DFT results

When the (10-10) intermetallic BaPt$_2$In surface (space group P6$_3$/mmc) (t$_{film}$ = 8.0 Å) is calculated with r2SCAN+SOC (remark: doubtful: it includes the strain energy of another functional's geometry), the specific surface energy is 1.23 J/m². When the (110) face of vanadium chromium iron silicide (VCrFeSi) (space group F-43m) (t$_{film}$ = 4.0 Å) is calculated with rMS-RPBEl (remark: doubtful: it includes the strain energy of another functional's geometry), the specific surface energy is 2.33 J/m².